Q: What does LDA give for orthorhombic BaCu2TiS4 [I222]?
A: The average electron effective mass is 0.86 m_e.